First-principles data

crystal	symmetry	case	method	remark	result
NiPdGe(101̄0) surface	P6̄2m	5.4 Å film	DFT (r2SCAN)	-	density of states within about 0.2 eV of the Fermi energy 0.468 states/eV per atom
Ni₄Pt₅Fe₄(101) surface	I4/m	10.3 Å film	DFT (r2SCAN)	-	density of states within about 0.2 eV of the Fermi energy 0.677 states/eV per atom; spin polarization near the Fermi level -59.13 %; largest single-site spin moment (m_max) 3.447 μB
ZnAuYLa(110) surface	P4mm	7.7 Å film	DFT (r2SCAN)	doubtful	density of states within about 0.2 eV of the Fermi energy 0.779 states/eV per atom
ordered NbNiGe₀.₅Si₀.₅(110) surface	Pmc2₁	9.8 Å film	DFT (LDA)	-	density of states within about 0.2 eV of the Fermi energy 0.775 states/eV per atom
PdMgSrBa(112̄0) surface	R3m	6.9 Å film	DFT-PBEsol	-	density of states within about 0.2 eV of the Fermi energy 0.775 states/eV per atom
TaCaGe(101) surface	P4/nmm	3.6 Å film	DFT (LDA)	-	density of states within about 0.2 eV of the Fermi energy 0.976 states/eV per atom
Al₆NiCo₅(100) surface	P2/m	12.0 Å film	DFT (r2SCAN)	-	density of states within about 0.2 eV of the Fermi energy 0.473 states/eV per atom
Mo₅Nb₄Ti(110) surface	P4/mmm	9.0 Å film	BEEF-vdW	-	density of states within about 0.2 eV of the Fermi energy 0.999 states/eV per atom
Zn₂Ni₂NbTi(112̄0) surface	P3̄m1	8.5 Å film	HSE12	-	density of states within about 0.2 eV of the Fermi energy 0.507 states/eV per atom
YAg2In	Fm-3m	(110) surface, 9.7 Å film	r2SCAN+rVV10	-	density of states within about 0.2 eV of the Fermi energy 0.538 states/eV per atom
Nb5Al3	I4/mcm	(101) surface, 9.1 Å film	vdW-DF3-opt2	-	density of states within about 0.2 eV of the Fermi energy 0.976 states/eV per atom
Pd₂Pt₄Mg₂B	-	(101)-oriented film, about 9 Å thick ({111} on the underlying cubic axes), with Ag for the outermost Mg	DFT-PBEsol	doubtful	density of states within about 0.2 eV of the Fermi energy 0.643 states/eV per atom
Ni2Cu	I41/amd	(001) surface, 15.7 Å film	hybrid DFT (HSE06)	-	density of states within about 0.2 eV of the Fermi energy 0.173 states/eV per atom; largest single-site spin moment (m_max) 0.944 μB
Nb₂TaTiN₄(110) surface	P4mm	10.8 Å film	r2SCAN+D3(BJ)-ATM	-	density of states within about 0.2 eV of the Fermi energy 0.360 states/eV per atom
Ga₅MnSc₆(001) surface	Immm	13.9 Å film	DFT (r2SCAN)	-	density of states within about 0.2 eV of the Fermi energy 0.381 states/eV per atom
Al₅Ni₂Pt₂Ru(110) surface	P4mm	4.2 Å film	HSEsol+SOC	-	density of states within about 0.2 eV of the Fermi energy 0.385 states/eV per atom
WVGe₄(101) surface	P4/mmm	9.1 Å film	r2SCAN+rVV10	-	density of states within about 0.2 eV of the Fermi energy 0.590 states/eV per atom
La5IrGa2	Pbam	(100) surface, 15.8 Å film	hybrid DFT (HSE06)	-	density of states within about 0.2 eV of the Fermi energy 0.778 states/eV per atom
Au₄Y(110) surface	C2/m	10.6 Å film	DFT-PBEsol	-	density of states within about 0.2 eV of the Fermi energy 0.394 states/eV per atom
Au₂SiTe₄(101) surface	I4̄2m	5.2 Å film	HISS	-	density of states within about 0.2 eV of the Fermi energy 0.482 states/eV per atom
Sn₂TaS₄Se₂	C2/m	two-dimensional (2D) nanosheet, 1 layer	r2SCAN+D3(BJ)-ATM	-	density of states within about 0.2 eV of the Fermi energy 0.186 states/eV per atom
Ni₃Co₃W₂(101̄0) surface	R32	9.7 Å film	DFT (r2SCAN)	doubtful: the cells may be in different spin or electronic states, so their differences needn't come from the stated change	density of states within about 0.2 eV of the Fermi energy 0.924 states/eV per atom
La5NiTe2	Pbam	(010) surface, 18.8 Å film	hybrid DFT (HSE06)	-	density of states within about 0.2 eV of the Fermi energy 0.838 states/eV per atom
Sc5Bi4Te	I4/m	(100) surface, 9.3 Å film	DFT-PBEsol	-	density of states within about 0.2 eV of the Fermi energy 0.403 states/eV per atom